First-principles data

beta-Si3N4 (space group P63/m), Al on Si's site next to interstitial H, charge 0 by r2SCAN → net Bader charge of one nitrogen atom located 1.1 Å from the centre of the defect -2.12 e, net Bader charge of one nitrogen atom located 1.9 Å from the centre of the defect -2.32 e, net Bader charge of one nitrogen atom located 2.3 Å from the centre of the defect -2.32 e, net Bader charge of one nitrogen atom located 2.5 Å from the centre of the defect -2.28 e, average net Bader charge of 3 silicon atoms at a distance of 2.5 Å from the defect centre 3.08 e, net Bader charge of one nitrogen atom located 2.7 Å from the centre of the defect -2.32 e